1. aqueous conversion of [WO(C4H4O6)(OH)2(H2O)] (distorted octahedral, singlet, ligand bound by 1 alcohol O and 1 carboxyl O, protonated at alcohol O and carboxyl O) to [WO(C4H4O6)(OH)2] (octahedral, singlet, ligand bound by 1 alcohol O and 2 carboxyl O, protonated at alcohol O and carboxyl O), balanced by liquid water; ligand, in any protonation state: L-tartrate: PBE0-D3(BJ)/SMD//B3LYP-D4 with no outer waters (remark: not checked against measurements) ΔG° at 25 °C 1.5 kJ mol⁻¹
2. aqueous conversion of [As(C4H3O6)(OH)3]⁻ (octahedral, singlet, ligand bound by 2 alcohol O and 1 carboxyl O, protonated at carboxyl O) to [As(C4H4O6)(OH)4]⁻ (octahedral, singlet, ligand bound by 2 alcohol O, protonated at carboxyl O ×2), balanced by liquid water; ligand, in any protonation state: L-tartrate: r²SCAN-D4/SMD//B3LYP-D4 with no outer waters (remark: not checked against measurements) ΔG° at 25 °C 10.2 kJ mol⁻¹
3. coordination change in water from six-coordinate octahedral [SnCl₂(OH)₂(H₂O)₂] to five-coordinate trigonal bipyramidal [SnCl₂(OH)₂(H₂O)] (both in the singlet state), reaction balanced with liquid water: r²SCAN-D4/SMD//B3LYP-D4 with no outer waters (remark: not checked against measurements) ΔG° at 25 °C 11.4 kJ mol⁻¹
4. aqueous conversion of [Cd(H2PO4)(H2O)5]⁺ (octahedral, singlet, ligand bound by 1 phosphoryl O, protonated at phosphoryl O ×2) to [Cd(H2PO4)(H2O)6]⁺ (pentagonal bipyramidal, singlet, ligand bound by 1 phosphoryl O, protonated at phosphoryl O ×2), balanced by liquid water; ligand, in any protonation state: phosphate: ωB97M-V/SMD//B3LYP-D4 with no outer waters (remark: not checked against measurements) ΔG° at 25 °C 15.0 kJ mol⁻¹
5. aqueous conversion of [Ce(HO2)(H2O)6]²⁺ (distorted square antiprismatic, doublet, ligand bound by 1 O and 1 OH, protonated at coordinated O) to [Ce(HO2)(H2O)7]²⁺ (capped square antiprismatic, doublet, ligand bound by 1 O and 1 OH, protonated at coordinated O), balanced by liquid water; ligand, in any protonation state: peroxide: LC-ωPBE-D3(BJ)/SMD//B3LYP-D4 with no outer waters (remark: not checked against measurements) ΔG° at 25 °C 3.0 kJ mol⁻¹
6. aqueous conversion of [In(C2H8N2)(OH)(H2O)3]²⁺ (octahedral, singlet, ligand bound by 2 amine N) to [In(C2H8N2)(OH)(H2O)2]²⁺ (trigonal bipyramidal, singlet, ligand bound by 2 amine N), balanced by liquid water; ligand, in any protonation state: ethylenediamine: LC-ωPBE-D3(BJ)/SMD//B3LYP-D4 with no outer waters (remark: not checked against measurements) ΔG° at 25 °C 16.4 kJ mol⁻¹
7. aqueous conversion of [FeCl3(H2O)3] (distorted octahedral, sextet) to [FeCl3(H2O)2] (trigonal bipyramidal, sextet), reaction balanced with liquid water: r²SCAN-D4/SMD//B3LYP-D4 with no outer waters (remark: not checked against measurements) ΔG° at 25 °C 6.2 kJ mol⁻¹
8. aqueous conversion of [Sr(NH2OH)(H2O)7]²⁺ (dodecahedral, singlet, ligand bound by 1 amine N, protonated at O on N) to [Sr(NH2OH)(H2O)7]²⁺ (dodecahedral, singlet, ligand bound by 1 O on NH, protonated at coordinated O on N), ligand, in any protonation state: hydroxylamine: ωB97M-V/SMD//B3LYP-D4 with 12 explicit outer waters and a learned potential's vibrations (remark: not checked against measurements; unsure by about 10 kJ/mol) ΔG° at 25 °C 12.0 kJ mol⁻¹
9. aqueous conversion of [Ce(SO4)(OH)(H2O)6] (dodecahedral, doublet, ligand bound by 1 sulfuryl O) to [Ce(SO4)(OH)(H2O)4] (octahedral, doublet, ligand bound by 1 sulfuryl O), balanced by liquid water; ligand, in any protonation state: sulfate: ωB97M-V/SMD//B3LYP-D4 with no outer waters (remark: not checked against measurements) ΔG° at 25 °C 6.0 kJ mol⁻¹
10. the aqueous conversion of [Ti(C4H5NO4)(OH)2(H2O)] (distorted octahedral, singlet, ligand bound by 1 amine N and 2 carboxyl O) to [Ti(C4H5NO4)(OH)2] (square pyramidal, singlet, ligand bound by 1 amine N and 2 carboxyl O), balanced by liquid water; ligand, in any protonation state: iminodiacetate: PBE0-D3(BJ)/SMD//B3LYP-D4 with no outer waters (remark: not checked against measurements) ΔG° at 25 °C 3.9 kJ mol⁻¹
11. the aqueous conversion of [Co(C6H4O2)(OH)(H2O)]⁻ (distorted tetrahedral, quartet, ligand bound by 2 phenolic O) to [Co(C6H5O2)(OH)2(H2O)]⁻ (tetrahedral, quartet, ligand bound by 1 phenolic O, protonated at phenolic O), balanced by liquid water; ligand, in any protonation state: catecholate: PBE0-D3(BJ)/SMD//B3LYP-D4 with no outer waters (remark: not checked against measurements) ΔG° at 25 °C 29.5 kJ mol⁻¹
12. aqueous conversion of [Ba(C2H4NO2)(H2O)8]⁺ (distorted tricapped trigonal prismatic, singlet, ligand bound by 1 carboxyl O) to [Ba(C2H4NO2)(H2O)9]⁺ (bicapped square antiprismatic, singlet, ligand bound by 1 carboxyl O), balanced by liquid water; ligand, in any protonation state: glycinate: ωB97M-V/SMD//B3LYP-D4 with no outer waters (remark: not checked against measurements) ΔG° at 25 °C 23.7 kJ mol⁻¹
13. the aqueous conversion of [In(CH2N5)(CH3N5)(OH)(H2O)3]⁺ (octahedral, singlet, ligand bound by 2 ring N, protonated at ring N) to [In(CH3N5)2(OH)2(H2O)2]⁺ (octahedral, singlet, ligand bound by 2 ring N, protonated at ring N ×2), balanced by liquid water; ligand, in any protonation state: 5-aminotetrazolate: PBE0-D3(BJ)/SMD//B3LYP-D4 with no outer waters (remark: not checked against measurements) ΔG° at 25 °C -2.5 kJ mol⁻¹
14. aqueous conversion of [NbO(C2H4NO2)(OH)3]⁻ (distorted octahedral, singlet, ligand bound by 1 amine N and 1 carboxyl O) to [NbO2(C2H4NO2)(OH)]⁻ (trigonal bipyramidal, singlet, ligand bound by 1 amine N and 1 carboxyl O), balanced by liquid water; ligand, in any protonation state: glycinate: r²SCAN-D4/SMD//B3LYP-D4 with no outer waters (remark: not checked against measurements) ΔG° at 25 °C 13.3 kJ mol⁻¹
15. aqueous conversion of [InF(OH)(H2O)4]⁺ (octahedral, singlet) to [InF(OH)(H2O)5]⁺ (pentagonal bipyramidal, singlet), reaction balanced with liquid water: LC-ωPBE-D3(BJ)/SMD//B3LYP-D4 with no outer waters (remark: not checked against measurements) ΔG° at 25 °C 21.6 kJ mol⁻¹
16. aqueous conversion of [Ce(C6H5O2)(H2O)7]²⁺ (capped square antiprismatic, doublet, ligand bound by 1 phenolic O and 1 phenolic OH, protonated at coordinated phenolic O) to [Ce(C6H5O2)(H2O)8]²⁺ (tricapped trigonal prismatic, doublet, ligand bound by 1 phenolic O, protonated at phenolic O), balanced by liquid water; ligand, in any protonation state: catecholate: LC-ωPBE-D3(BJ)/SMD//B3LYP-D4 with no outer waters (remark: not checked against measurements) ΔG° at 25 °C 15.2 kJ mol⁻¹
17. the aqueous conversion of [Cd(HO2)3(H2O)2]⁻ (distorted trigonal bipyramidal, singlet, ligand bound by 3 O, protonated at O ×3) to [Cd(HO2)2(H2O2)(OH)(H2O)]⁻ (trigonal bipyramidal, singlet, ligand bound by 2 O and 1 OH, protonated at O ×3 and coordinated O), balanced by liquid water; ligand, in any protonation state: peroxide: r²SCAN-D4/SMD//B3LYP-D4 with no outer waters (remark: not checked against measurements) ΔG° at 25 °C -3.5 kJ mol⁻¹
18. aqueous conversion of [Ti(C2H4NO2)2(OH)2] (distorted octahedral, singlet, ligand bound by 2 amine N and 2 carboxyl O) to [TiO(C2H4NO2)(C2H5NO2)(OH)] (trigonal bipyramidal, singlet, ligand bound by 1 amine N and 2 carboxyl O, protonated at amine N), balanced by liquid water; ligand, in any protonation state: glycinate: PBE0-D3(BJ)/SMD//B3LYP-D4 with no outer waters (remark: not checked against measurements) ΔG° at 25 °C 13.5 kJ mol⁻¹
19. aqueous conversion of [FeCl(H2O)5]⁺ (octahedral, quintet) to [FeCl(H2O)4]⁺ (trigonal bipyramidal, quintet), reaction balanced with liquid water: ωB97M-V/SMD//B3LYP-D4 with no outer waters (remark: not checked against measurements) ΔG° at 25 °C 10.7 kJ mol⁻¹
20. the aqueous conversion of [Hf(CH4N2O)(OH)4(H2O)] (octahedral, singlet, ligand bound by 1 carbonyl O) to [Hf(CH4N2O)(OH)4] (trigonal bipyramidal, singlet, ligand bound by 1 carbonyl O), balanced by liquid water; ligand, in any protonation state: urea: LC-ωPBE-D3(BJ)/SMD//B3LYP-D4 with no outer waters (remark: not checked against measurements) ΔG° at 25 °C 7.1 kJ mol⁻¹
21. the aqueous conversion of C5H2F6O2 (singlet, closed by a hydrogen bond from an acidic OH to another of its oxygens, protonated at carbonyl O) to C5H2F6O2 (singlet, protonated at C), ligand, in any protonation state: hexafluoroacetylacetonate: r²SCAN-D4/SMD//B3LYP-D4 with no outer waters (remark: not checked against measurements) ΔG° at 25 °C 24.6 kJ mol⁻¹
22. aqueous conversion of [RuO2(H2O)4]²⁺ (octahedral, triplet) to [RuO2(H2O)4]²⁺ (octahedral, singlet): PBE0-D3(BJ)/SMD//B3LYP-D4 with no outer waters (remark: not checked against measurements) ΔG° at 25 °C 26.3 kJ mol⁻¹
23. aqueous conversion of [HfCl4(H2O)2] (octahedral, singlet) to [HfCl4(H2O)3] (pentagonal bipyramidal, singlet), reaction balanced with liquid water: PBE0-D3(BJ)/SMD//B3LYP-D4 with no outer waters (remark: not checked against measurements) ΔG° at 25 °C 20.6 kJ mol⁻¹
24. aqueous conversion of [Zn(C2H2N3)(H2O)5]⁺ (octahedral, singlet, ligand bound by 1 ring N) to [Zn(C2H3N3)(OH)(H2O)3]⁺ (trigonal bipyramidal, singlet, ligand bound by 1 ring N, protonated at ring N), balanced by liquid water; ligand, in any protonation state: 1,2,3-triazole: ωB97M-V/SMD//B3LYP-D4 with no outer waters (remark: not checked against measurements) ΔG° at 25 °C 16.7 kJ mol⁻¹